DFT results

We ran r2SCAN + T-matrix and Boltzmann transport on a substitutional Sb impurity at the Mg site in rock-salt magnesia (1×10²⁰ cm⁻³ of defects in the +1 charge state, neglecting phonon-carrier scattering) (remark: this method missed its lab check on dopants that give free carriers; the defect's scattering is probably a little low) and found that its lattice thermal conductivity at 300 K (free paths limited by boundaries to 20 nm) is 15.2 W/(m K), its lattice thermal conductivity at 300 K (free paths limited by boundaries to 100 nm) is 22.4 W/(m K) and its lattice thermal conductivity at 300 K (free paths limited by boundaries to 1000 nm) is 29.0 W/(m K).

When a substitutional Co impurity at the Si site in 4H-silicon carbide (4H, Si(h) site, charge state -2, 3 unpaired electrons, free-carrier scattering neglected, defect concentration 1×10²⁰ cm⁻³, directionally averaged) is calculated with r2SCAN + T-matrix and Boltzmann transport (remark: this method missed its lab check on dopants that give free carriers; leaves out scattering by the defect's spin or reorientation), the lattice thermal conductivity at 300 K (with only the defect's mass change) is 270 W/(m K).

When an Al interstitial defect in diamond cubic silicon [Fd-3m, cubic] (1×10²⁰ cm⁻³ of defects in the +1 charge state, neglecting phonon-carrier scattering) is calculated with PBEsol (partly with r2SCAN force constants) + T-matrix and Boltzmann transport (remark: the same calculation in r2SCAN missed its lab check on dopants that give free carriers; from a small supercell, whose images affect the defect strongly), the lattice thermal conductivity at 300 K (free paths limited by boundaries to 20 nm) is 12.0 W/(m K), the lattice thermal conductivity at 300 K (free paths limited by boundaries to 100 nm) is 23.5 W/(m K) and the lattice thermal conductivity at 300 K (free paths limited by boundaries to 1000 nm) is 42.5 W/(m K).

We ran PBEsol (partly with r2SCAN force constants) + T-matrix and Boltzmann transport on Sb on In's site in ZnInGaO4 [R3m] (ordered model, charge +2, no free-carrier scattering, 1e20 defects/cm³) (remark: the same calculation in r2SCAN missed its lab check on dopants that give free carriers; the defect's scattering is probably a little low; the real, disordered material conducts heat much less well) and found that its lattice thermal conductivity at 300 K (perpendicular to c) is 23.1 W/(m K) and its lattice thermal conductivity at 300 K (along c) is 17.4 W/(m K).

When a substitutional F impurity at the O site in corundum (aluminum oxide) (direction-averaged, q = +1, n_def = 1e20 cm⁻³, carrier-phonon scattering not included) is calculated with HSE06 (partly with r2SCAN force constants) + T-matrix and Boltzmann transport (remark: the same calculation in r2SCAN missed its lab check on dopants that give free carriers; the defect's scattering is probably a little low), the lattice thermal conductivity at 300 K (with only the defect's force-constant change) is 35.1 W/(m K).

When H on P's site in zinc-blende InP [F-43m] (neutral, H relaxed off the site, like an interstitial beside a vacancy, 1e20 defects/cm³) is calculated with r2SCAN + T-matrix and Boltzmann transport (remark: this method missed its lab check), the lattice thermal conductivity at 300 K (free paths limited by boundaries to 20 nm) is 3.23 W/(m K), the lattice thermal conductivity at 300 K (free paths limited by boundaries to 100 nm) is 5.84 W/(m K) and the lattice thermal conductivity at 300 K (free paths limited by boundaries to 1000 nm) is 9.69 W/(m K).

We ran r2SCAN + T-matrix and Boltzmann transport on F on a lattice site in diamond (carbon) (defect charge +2, spin moment 1 μB, phonon-electron scattering not included) (remark: this method missed its lab check on dopants that give free carriers; leaves out scattering by the defect's spin or reorientation) and found that its lattice thermal conductivity at 300 K (1e17 defects/cm³) is 2320 W/(m K), its lattice thermal conductivity at 300 K (1e18 defects/cm³) is 2190 W/(m K), its lattice thermal conductivity at 300 K (1e19 defects/cm³) is 1560 W/(m K) and its lattice thermal conductivity at 300 K (1e20 defects/cm³) is 634 W/(m K).

When a substitutional N impurity at the P site in zinc-blende gallium(III) phosphide (1 × 10²⁰ neutral defects per cubic centimeter) is calculated with r2SCAN + T-matrix and Boltzmann transport (remark: this method missed its lab check), the lattice thermal conductivity at 300 K (with only the defect's mass change) is 98.6 W/(m K) and the lattice thermal conductivity at 300 K (with only the defect's force-constant change) is 80.2 W/(m K).

We ran r2SCAN + T-matrix and Boltzmann transport on a substitutional Nb impurity at the Zn site in wurtzite zinc(II) oxide (direction-averaged, q = +3, n_def = 1e20 cm⁻³, carrier-phonon scattering not included) (remark: this method missed its lab check on dopants that give free carriers; the defect's scattering is probably a little low; the change in the bonds probably reaches beyond the atoms calculated) and found that its lattice thermal conductivity at 300 K (with only the defect's force-constant change) is 23.9 W/(m K).

We ran r2SCAN + T-matrix and Boltzmann transport on Sb on Ga's site in wurtzite GaN [P63mc] (charge +2, no free-carrier scattering, 1e20 defects/cm³, averaged over directions) (remark: this method missed its lab check on dopants that give free carriers; the defect's scattering is probably a little low) and found that its lattice thermal conductivity at 300 K (free paths limited by boundaries to 20 nm) is 17.3 W/(m K), its lattice thermal conductivity at 300 K (free paths limited by boundaries to 100 nm) is 41.2 W/(m K) and its lattice thermal conductivity at 300 K (free paths limited by boundaries to 1000 nm) is 85.3 W/(m K).

We ran PBEsol (partly with r2SCAN force constants) + T-matrix and Boltzmann transport on a substitutional S impurity at the As site in zinc-blende boron arsenide (1×10²⁰ cm⁻³ of defects in the +1 charge state, neglecting phonon-carrier scattering) (remark: the same calculation in r2SCAN missed its lab check on dopants that give free carriers) and found that its lattice thermal conductivity at 300 K (free paths limited by boundaries to 20 nm) is 20.0 W/(m K), its lattice thermal conductivity at 300 K (free paths limited by boundaries to 100 nm) is 61.1 W/(m K) and its lattice thermal conductivity at 300 K (free paths limited by boundaries to 1000 nm) is 150 W/(m K).

We ran PBEsol (partly with r2SCAN force constants) + T-matrix and Boltzmann transport on Zn on Be's site in wurtzite BeO [P63mc] (charge -2, no free-carrier scattering, 1e20 defects/cm³, averaged over directions) (remark: the same calculation in r2SCAN missed its lab check on dopants that give free carriers; the defect's scattering is probably a little low) and found that its lattice thermal conductivity at 300 K (free paths limited by boundaries to 20 nm) is 35.0 W/(m K), its lattice thermal conductivity at 300 K (free paths limited by boundaries to 100 nm) is 60.9 W/(m K) and its lattice thermal conductivity at 300 K (free paths limited by boundaries to 1000 nm) is 83.3 W/(m K).

When a substitutional Cu impurity at the Ga site in β-gallium(III) oxide (octahedral Ga site, neutral, 2 unpaired electrons, averaged over directions) is calculated with HSE06 (partly with r2SCAN force constants) + T-matrix and Boltzmann transport (remark: the same calculation in r2SCAN missed its lab check; leaves out scattering by the defect's spin or reorientation), the lattice thermal conductivity at 300 K (1e17 defects/cm³) is 16.2 W/(m K), the lattice thermal conductivity at 300 K (1e18 defects/cm³) is 16.2 W/(m K), the lattice thermal conductivity at 300 K (1e19 defects/cm³) is 16.2 W/(m K), the lattice thermal conductivity at 300 K (1e20 defects/cm³) is 15.9 W/(m K) and the lattice thermal conductivity at 300 K (1e21 defects/cm³) is 13.8 W/(m K).

We ran PBEsol (partly with r2SCAN force constants) + T-matrix and Boltzmann transport on Na on B's site in BN [F-43m] (charge -2, no free-carrier scattering, 1e20 defects/cm³) (remark: the same calculation in r2SCAN missed its lab check on dopants that give free carriers) and found that its lattice thermal conductivity at 300 K (with only the defect's mass change) is 640 W/(m K).

When interstitial Na in wurtzite AlN [P63mc] (charge +1, no free-carrier scattering, averaged over directions) is calculated with PBEsol (partly with r2SCAN force constants) + T-matrix and Boltzmann transport (remark: the same calculation in r2SCAN missed its lab check on dopants that give free carriers; the defect's scattering is probably a little low), the lattice thermal conductivity at 300 K (1e17 defects/cm³) is 312 W/(m K), the lattice thermal conductivity at 300 K (1e18 defects/cm³) is 310 W/(m K), the lattice thermal conductivity at 300 K (1e19 defects/cm³) is 286 W/(m K), the lattice thermal conductivity at 300 K (1e20 defects/cm³) is 191 W/(m K) and the lattice thermal conductivity at 300 K (1e21 defects/cm³) is 79.2 W/(m K).

We ran PBEsol (partly with r2SCAN force constants) + T-matrix and Boltzmann transport on a substitutional P impurity at the N site in wurtzite indium(III) nitride (neutral charge state, isotropic average) (remark: the same calculation in r2SCAN missed its lab check; the host's gap nearly or wholly closes in this functional) and found that its lattice thermal conductivity at 300 K (1e17 defects/cm³) is 112 W/(m K), its lattice thermal conductivity at 300 K (1e18 defects/cm³) is 111 W/(m K), its lattice thermal conductivity at 300 K (1e19 defects/cm³) is 101 W/(m K), its lattice thermal conductivity at 300 K (1e20 defects/cm³) is 65.0 W/(m K) and its lattice thermal conductivity at 300 K (1e21 defects/cm³) is 27.4 W/(m K).

We ran HSE06 (partly with r2SCAN force constants) + T-matrix and Boltzmann transport on a substitutional P impurity at the As site in zinc-blende gallium(III) arsenide (1 × 10²⁰ neutral defects per cubic centimeter) (remark: the same calculation in r2SCAN missed its lab check) and found that its lattice thermal conductivity at 300 K (with only the defect's mass change) is 41.7 W/(m K) and its lattice thermal conductivity at 300 K (with only the defect's force-constant change) is 45.3 W/(m K).

When a substitutional Te impurity at the Sb site in gallium antimonide-I (1×10²⁰ cm⁻³ of defects in the +1 charge state, neglecting phonon-carrier scattering) is calculated with PBEsol (partly with r2SCAN force constants) + T-matrix and Boltzmann transport (remark: the same calculation in r2SCAN missed its lab check on dopants that give free carriers; the host's gap nearly or wholly closes in this functional), the lattice thermal conductivity at 300 K (with only the defect's mass change) is 29.9 W/(m K).

We ran PBEsol (partly with r2SCAN force constants) + T-matrix and Boltzmann transport on Hf on Si's site in beta-Si3N4 [P63/m] (neutral, 1e20 defects/cm³, averaged over directions) (remark: the same calculation in r2SCAN missed its lab check; this method makes the pure crystal's conductivity far too high) and found that its lattice thermal conductivity at 300 K (with only the defect's mass change) is 59.2 W/(m K) and its lattice thermal conductivity at 300 K (with only the defect's force-constant change) is 81.1 W/(m K).